RhCu (#221) by DFT-r2SCAN => E_f 0.1 eV/atom
VSi2C3 (P3m1) by LAK (remark: doubtful: it includes the strain energy of another functional's geometry) => E_f -0.1 eV/atom
MoN2F4 (#2) by rMS-RPBEl (remark: doubtful: it includes the strain energy of another functional's geometry) => E_f -1.4 eV/atom
Ti2AlO (P63/mmc) by MACE-MPA-0 (machine-learned potential) => E_f -1.5 eV/atom
rhombohedral BiFeO3 (R3c) by SCAN+rVV10 => E_f -1.5 eV/atom
RuRh2Pt (#139) by OFR2 (remark: doubtful: it includes the strain energy of another functional's geometry) => E_f 0.0 eV/atom
chalcopyrite BeSiP2 by DFT-r2SCAN => E_f -0.5 eV/atom
Sn2Pb3Si3 (#35) by PET-MAD-S 1.6 (machine-learned potential) => E_f 0.3 eV/atom
oP10-CrB4 by DFT-PBEsol => E_f -0.4 eV/atom
KNaS2O5 (#11) by BLYP (remark: doubtful: it includes the strain energy of another functional's geometry) => E_f -1.5 eV/atom
Zn2OS (#122) by DFT-PBEsol => E_f -1.1 eV/atom
ordered CaSe0.5Te0.5 (#123) by LAK => E_f -1.9 eV/atom
Mn2Fe3 (C2/m) by rev-vdW-DF2 (remark: doubtful: it includes the strain energy of another functional's geometry) => E_f 0.1 eV/atom
Nb5WC3N3 (#156) by DFT-HSE06 => E_f -0.8 eV/atom
AlZr2Sn (I4/mmm) by DFT-HSE06 => E_f -0.5 eV/atom
LaCo2In2B (#123) by AM05 (remark: doubtful: it includes the strain energy of another functional's geometry) => E_f -0.2 eV/atom
ScAuIn5 (#123) by DFT-PBEsol => E_f -0.2 eV/atom
Sc3As2 (R-3m) by r2SCAN+rVV10 => E_f -1.0 eV/atom
ordered Al0.25In0.75Te2 (#8) by optPBE-vdW (remark: doubtful: it includes the strain energy of another functional's geometry) => E_f -0.2 eV/atom
Hf2GaAl (Fm-3m) by DFT-PBEsol => E_f -0.2 eV/atom
ZnHfSiO5 (#15) by DFT-PBEsol => E_f -2.7 eV/atom
MgSc2SiN4 (#121) by DFT-PBEsol => E_f -1.4 eV/atom
TiOsGa2 (#216) by DFT-PBEsol => E_f -0.2 eV/atom
Ga2AlN2As (#156) by DFT-HSE06 (remark: doubtful: it includes the strain energy of another functional's geometry) => E_f -0.4 eV/atom
AgGaSe2 (P-4m2) by DFT-r2SCAN => E_f -0.5 eV/atom [experimental value: AgGaSe2 (I-42d): formation enthalpy -239.4 kJ/mol, or -0.6203 eV/atom (298 K, EMF)]
MgCdPb2P4 (I-4) by DFT (LDA) => E_f 0.0 eV/atom
Ti4N3 (#65) by DFT-r2SCAN => E_f -1.8 eV/atom
Ta2CSb (#194) by LAK (remark: doubtful: it includes the strain energy of another functional's geometry) => E_f -0.2 eV/atom
InGeS (#166) by rVV10 => E_f -0.4 eV/atom
TiAs2O6Cl2 (#147) by SCAN+rVV10 => E_f -1.8 eV/atom
KLaTl2I6 (#146) by SCAN (remark: doubtful: it includes the strain energy of another functional's geometry) => E_f -1.4 eV/atom
MnVCo6In4 (#12) by DFT-PBEsol => E_f 0.1 eV/atom